1. solid Fe(C11H16BO2)(C5H5) (C11H16BO2 has SMILES CC1(C)OB([c-]2cccc2)OC1(C)C), molecular crystal, space group P21/c, Z = 4 in the primitive cell: rev-vdW-DF2 Fe-C bond length (avg.) 2.040 Å, min. intermol. O-H dist. 2.37 Å, min. intermol. C-H dist. 2.78 Å, closest intermolecular H···H contact 2.25 Å